First-principles data

## Zr$_{8}$Sn, (110) surface slab, approximately 14 Å thick, {100} in cubic notation, with scandium replacing the outermost zirconium
PBEsol results
mean NN distance: 3.049 Å
out-of-plane distance between the outermost atoms: 11.25 Å
separation between a replacement atom and the closest atom in the rest of the thin film: 3.008 Å

## KCuCl$_{2}$ (R-3m), (11-20) facet, d$_{slab}$ = 9.7 Å
PBEsol results
mean NN distance: 2.318 Å
extent of the slab's atomic coordinates along the surface normal: 7.352 Å
minimum nearest-neighbour distance: 2.073 Å

## Ta$_{4}$C$_{2}$SbAs (P-6m2), (11-20) facet, d$_{slab}$ = 5.0 Å
r²SCAN results
mean NN distance: 2.279 Å
extent of the slab's atomic coordinates along the surface normal: 4.218 Å
minimum nearest-neighbour distance: 2.075 Å

## Nb4InC2Bi (P-6m2), (11-20) surface, 8.1 Å film
r²SCAN results
mean NN distance: 2.346 Å
extent of the slab's atomic coordinates along the surface normal: 7.790 Å
minimum nearest-neighbour distance: 2.072 Å